Calculated properties

niobium diboride (NbB2) (P6/mmm), sodium diffusing interstitially / RPBE on r²SCAN geometries (remark: not checked against measurements) / migration barrier within the (001) plane 0.96 eV / barrier to long-range 3D migration 1.56 eV / dissolution energy of Na at the rate-limiting saddle point (reference: bulk sodium) 12.40 eV / relative energy of the true interstitial configuration, referenced to the most stable configuration with the atom on a host site 0.66 eV / interstitial migration energy E_m along a path that never takes a substitutional site 0.31 eV
tantalum nitride Ta4N3 (I4/mmm), sodium diffusing interstitially, ordered-vacancy NaCl-type structure / RPBE on r²SCAN geometries (remark: not checked against measurements) / migration barrier within the (001) plane 2.15 eV / barrier to long-range 3D migration 2.57 eV / dissolution energy of Na at the rate-limiting saddle point (reference: bulk sodium) 10.86 eV
niobium trialuminide (NbAl3) (I4/mmm), aluminum vacancy (V_Al) diffusion, diffusion of the material's own atoms / RPBE on r²SCAN geometries (remark: not checked against measurements; activation energies built on it missed their lab check) / migration barrier within the (001) plane 0.88 eV / upper bound on the migration barrier for three-dimensional diffusion 1.16 eV
RhSi (Pnma), Sb migration by the vacancy mechanism, on Si's site, paired with a vacancy of Si, axes b < a < c / optB86b-vdW on r²SCAN geometries (remark: not checked against measurements; activation energies built on it missed their lab check) / migration energy along [010] 1.49 eV / upper bound on the migration barrier for three-dimensional diffusion 2.84 eV / energy of the highest solute–vacancy exchange transition state above the lowest-energy solute–vacancy pair 1.49 eV